Calculated properties

CaPtZnSi2 in I-4m2, tetragonal; DFT-r2SCAN; resistivity times mean free path along worst axis: 16.0 ×10⁻¹⁶ Ω m²
MnAgZn4 in P4/mmm, tetragonal; DFT-r2SCAN; states at the Fermi level per eV per atom of its element (Mn 3d): 0.72; states at the Fermi level per eV per atom of its element (Ag 4d): 0.030; states at the Fermi level per eV per atom of its element (Zn 3d): 0.008
Nb2CSe in P63/mmc, hexagonal; DFT-r2SCAN; mean Bader charge (Nb): 1.48 e; mean Bader charge (C): -1.85 e; mean Bader charge (Se): -1.11 e
Mn3Nb(PO4)4 in P1, triclinic; r2SCAN+U; bulk modulus: 44 GPa